Simulation summary

Q: What does DFT-HSE06 give for AgCd₂InS₄ (space group I4̄2m)?
A: The calculated VBM–CBM gap is 1.78 eV.

Task: estimate the DFT-HSE06 result for Ag₃SO₄F (space group P4̄3m) (-3.6% biaxial strain parallel to (001), zero out-of-plane strain).
Answer: calculated VBM–CBM gap 2.55 eV

Q: What does r2SCAN+D3(BJ) give for C₄H₉NO₄S (space group Pc)?
A: The calculated VBM–CBM gap is 4.40 eV.

Q: What does DFT-PBEsol give for NaMnPO₅ (space group P1̄)?
A: The calculated VBM–CBM gap is 0.74 eV.

Task: estimate the DFT-HSE06 result for Ba₂OTe (space group P4/nmm).
Answer: calculated VBM–CBM gap 2.66 eV
Experimentally, it has an optical gap of 3.0 eV (approximate value).

Task: estimate the DFT-r2SCAN result for NbMn₂Ga (space group Fm3̄m) (spin polarisation off).
Answer: calculated VBM–CBM gap 0.00 eV

Q: What does r2SCAN+D4 give for BaLuP2O8 (space group P-3m1) (+2% biaxial strain in the (0001) plane)?
A: The calculated VBM–CBM gap is 0.00 eV.

Q: What does DFT-HSE06 give for Mn₃N₂ (space group I4/mmm) (+3% axial strain in the [001] direction) (remark: not the ground state)?
A: The calculated VBM–CBM gap is 0.00 eV.

Task: estimate the DFT-PBEsol result for Fe₂Mg₂OTe₃ (space group P4̄m2) (parallel spin alignment).
Answer: calculated VBM–CBM gap 0.00 eV

Task: estimate the GW (G0W0@r2SCAN) result for Sn2BiNbO6 (space group R3) (+1.5% uniaxial strain along [11-20]).
Answer: calculated VBM–CBM gap 3.03 eV

Task: estimate the DFT-r2SCAN result for CoAl₅ (space group P6̄2m).
Answer: calculated VBM–CBM gap 0.00 eV

Task: estimate the r2SCAN+rVV10 result for ZnSnSeTe (space group P3m1).
Answer: calculated VBM–CBM gap 0.00 eV

Task: estimate the LDA+U result for La₃CdO₄ (space group Pm3̄m).
Answer: calculated VBM–CBM gap 0.00 eV

Q: What does mBJ give for CS₂ (space group P4₂/mnm)?
A: The calculated VBM–CBM gap is 3.85 eV.

Q: What does LAK give for KBaAgHfS4 (space group P-42c)?
A: The calculated VBM–CBM gap is 2.20 eV.

Q: What does HSE12 give for CaLaCo4As4 (space group P4/mmm)?
A: The calculated VBM–CBM gap is 0.00 eV.

Q: What does LMBJ give for ordered Cd₀.₇₅Hg₀.₂₅S (space group R3m)?
A: The calculated VBM–CBM gap is 1.77 eV.

Task: estimate the DFT-HSE06 result for Au3Mg4 (space group I4/mmm) (+3.6% biaxial strain in the (110) plane, other dimensions held).
Answer: calculated VBM–CBM gap 0.00 eV

Task: estimate the DFT-r2SCAN result for FeNi₆Cu (space group P4/mmm).
Answer: calculated VBM–CBM gap 0.00 eV

Task: estimate the DFT-PBEsol result for PtN₂ (space group Pa3̄) (+1.6% biaxial strain parallel to (001), zero out-of-plane strain).
Answer: calculated VBM–CBM gap 1.34 eV

Q: What does BEEF-vdW give for Ag₄Sn (space group R3̄m)?
A: The calculated VBM–CBM gap is 0.00 eV.

Task: estimate the rMS-RPBEl result for Ba₂VO₃ (space group C2/m).
Answer: calculated VBM–CBM gap 0.36 eV

Task: estimate the HISS result for In₄AlN₃Sb₂ (space group Cm).
Answer: calculated VBM–CBM gap 0.00 eV

Q: What does HSE06+D3 give for AgGaP2Se6 (space group P-31c)?
A: The calculated VBM–CBM gap is 1.47 eV.
As measured, AgGaP2Se6 (β, trigonal) has a band gap of 1.91 eV.

Q: What does DFT-HSE06 give for Al₂B₄As₃PSb₂ (space group Cm) (+1.5% axial strain in the [010] direction)?
A: The calculated VBM–CBM gap is 1.04 eV.

Q: What does DFT-r2SCAN give for Mo₃Re₅ (space group P4/mmm) (in the Mo₃Cr₅ lattice)?
A: The calculated VBM–CBM gap is 0.00 eV.

Task: estimate the DFT-HSE06 result for CdHgSe2 (space group P4/mmm) (at 0.5 GPa).
Answer: calculated VBM–CBM gap 0.00 eV

Q: What does HSE12 give for gamma-tungsten oxide (W₁₈O₄₉) ((001) in-plane biaxial strain of -0.75%)?
A: The calculated VBM–CBM gap is 0.00 eV.

Q: What does sX-LDA give for Ge6SSe4Te (space group P3m1)?
A: The calculated VBM–CBM gap is 0.36 eV.

Q: What does DFT-HSE06 give for Ga₄NP₂As (space group P3m1)?
A: The calculated VBM–CBM gap is 0.00 eV.

Q: What does GW (G0W0@r2SCAN) give for TlVF₈ (space group Amm2) (+2% axial strain in the [001] direction)?
A: The calculated VBM–CBM gap is 4.05 eV.

Q: What does DFT-HSE06 give for Rb₂Li₂ZrS₄ (space group C222)?
A: The calculated VBM–CBM gap is 4.02 eV.